Calculated properties

Formula  Symmetry  Case  Functional  Remark  Result  experiment
Ba3AlSn2O9  P-3m1  -  DFT (PBEsol)  -  DOS near EF (about ±0.4 eV) 0.590 states/eV per atom  -
MoAs  P3m1  neutral Mo interstitial, 36-atom cell  r2SCAN meta-GGA  -  largest host-atom relaxation distance 0.313 Å  -
V2TiO5  Cmcm  -  HSE06 hybrid DFT  -  length of lattice vector a 3.723 Å; unit-cell parameter b 9.911 Å; c-axis length 9.830 Å; calculated density 4.207 g/cm³; avg. NN distance rNN 1.918 Å; shortest interatomic distance 1.857 Å  V2TiO5 (berdesinskiite, C2/c): density 4.536 g/cm³ (from X-ray cell)
Ca2Ni4ZnP3  P-4m2  -  r2SCAN meta-GGA  -  DOS near EF (about ±0.4 eV) 0.508 states/eV per atom  -
tetragonal Ga2 Mg1 Sr1 Zn1  I-4m2  Ge on the Ga site (Ge_Ga), on 1 of 10 sublattice sites  HSE06 hybrid DFT  -  DOS near EF (about ±0.4 eV) 0.327 states/eV per atom  -
LiCrSe2  -  (11-20) film, about 7 Å thick ({110} on the underlying cubic axes), with Na for the outermost Li  r2SCAN meta-GGA  doubtful: the gap is so narrow that the bands may be crossed or inverted  calculated Eg 0.14 eV  -
tetragonal Np1 Si3  P4/mmm  Ta on the Np site (Ta_Np), on 1 of 8 sublattice sites  DFT (PBEsol)  -  DOS near EF (about ±0.4 eV) 1.076 states/eV per atom; spin polarization around the Fermi energy 9.15 %; total magnetic moment per cell 2.765 μB; largest single-site spin moment (m_max) 2.378 μB  -
Co3NiCu3  Imm2  -  PET-OMat-S (machine-learned potential)  -  lowest optical-branch frequency at the BZ center (negative for an imaginary mode) 78.59 cm⁻¹  -
β-Cu3V2O8  -  Si on the vanadium site (Si_V), on 1 of 4 sublattice sites  r2SCAN meta-GGA  not the ground state  total magnetic moment per cell 5 μB; largest single-site spin moment (m_max) 0.663 μB  -
monoclinic Mn2 O7 Ta2  C2/m  -  MVS  not the ground state  largest single-site spin moment (m_max) 4.558 μB  -
monoclinic Bi1 O3 Y1  C2/c  Sn on the Bi site (Sn_Bi), on 1 of 8 sublattice sites  r2SCAN meta-GGA  -  substitution energy 0.41 eV  -
rhombohedral Cu15 Fe1 In4 Mg4  R3m  -  DFT-LDA  -  DOS near EF (about ±0.4 eV) 0.483 states/eV per atom; spin polarization around the Fermi energy -13.72 %; largest single-site spin moment (m_max) 2.324 μB  -
cubic Ag1 In1 La1 Sr1  F-43m  -  SevenNet-l3i5 (machine-learned potential)  -  incompressibility 40 GPa  -
tetragonal La1 Pd1 Si1  I41md  Gd on the La site (Gd_La), 10% Gd-doped  DFT (PBEsol)  -  DOS near EF (about ±0.4 eV) 0.685 states/eV per atom; spin polarization around the Fermi energy -1.72 %; total magnetic moment per cell 7.048 μB; largest single-site spin moment (m_max) 7.008 μB  -
LuBi3O6  R-3  S substituting for O (4-fold site), 1 in 24  HISS+SOC  -  calculated largest gap near EF 3.239 eV; calculated ε(lowest unoccupied) − ε(highest occupied) 3.239 eV  -
triclinic Cu8 Mg3 Y1  P1  neutral Cu vacancy (V_Cu) (site 3 of 4), 36 atoms per supercell, pure elements as reference  r2SCAN meta-GGA  -  formation energy 1.22 eV  -
chalcopyrite ZnSiP2  -  Cl on the P site (Cl_P), on 1 of 16 sublattice sites  PBEsol+D3  doubtful: it includes the strain energy of another functional's geometry  substitution energy 1.23 eV  -
Mg2MnI6  -  neutral Mn vacancy in a sheet, 36-atom cell  DFT (PBEsol)  -  work function φ 5.86 eV  -
hexagonal C1 Sb3 Zr5  P63/mcm  -  r2SCAN meta-GGA  -  length of lattice vector a 8.401 Å; c-axis length 5.876 Å  -
monoclinic Al8 Nb3  C2/m  -  DFT (PBEsol)  -  ΔHf -0.34 eV per atom  -
trigonal Sc1 Si1 Zr1  P31m  Al on the Si site (Al_Si) (next to 6 Sc and 3 Zr), on 1 of 18 sublattice sites  DFT-LDA  doubtful: it includes the strain energy of another functional's geometry  substitution energy 1.67 eV  -
tetragonal Ni1 Pt2 Zn1  I4/mmm  (100) surface plane, t_film = 5.8 Å  TM  doubtful  work function φ 5.10 eV  -
hexagonal Ca3 Si2 Sn1 Sr3  P-62c  -  GAM  -  ΔHf -0.02 eV per atom  -
Ge3Si7C2  Cm  -  MS0  -  DOS near EF (about ±0.4 eV) 0.030 states/eV per atom  -
rhombohedral Fe1 I12 Y7  R-3  -  r2SCAN meta-GGA  -  largest single-site spin moment (m_max) 0.765 μB  -
tetragonal Cr3 Mo4  I4/mmm  (100) surface plane, t_film = 4.5 Å  r2SCAN meta-GGA  -  surface energy γ 3.38 J m-2  -
tetragonal ordered IrIn0.5Ga0.5  P4/mmm  Pb on the Ga site (Pb_Ga), on 1 of 8 sublattice sites  HSE06 hybrid DFT  -  DOS near EF (about ±0.4 eV) 0.241 states/eV per atom  -
tetragonal Ag2 Al3 Cu1 W2  P4mm  -  GAM  -  DOS near EF (about ±0.4 eV) 0.624 states/eV per atom  -
Nb2CuZn3  P63/mmc  (10-10) surface, 13.0 Å film  BEEF-vdW  -  work function φ 4.03 eV  -
orthorhombic As4 Ca2 Mn1 Ni3  C222  La on the Ca site (La_Ca), on 1 of 6 sublattice sites  r2SCAN meta-GGA  -  length of lattice vector a 5.886 Å; unit-cell parameter b 5.886 Å; c-axis length 9.831 Å; ⟨dNN⟩ (dopant site, 16-fold coordination) 3.212 Å; ΔV_atom/V_atom 1.034 %  -
triclinic Ga6 In1 Sb7  P1  -  DFT-LDA  -  calculated ε(lowest unoccupied) − ε(highest occupied) 0.022 eV  -
orthorhombic Pt1 Si1 Y1  Pnma  -  optB88-vdW  -  DOS near EF (about ±0.4 eV) 0.411 states/eV per atom  -